Computed values

formula & symmetry & case & method & calculated energy gap [eV] \\
\hline
WMoRu2 & Cmmm & on the lattice of WMoPt2 & r²SCAN & 0.00 \\
cubic Hg$_3$PtSn$_8$ & Pm-3m, #221 & - & r²SCAN & 0.00 \\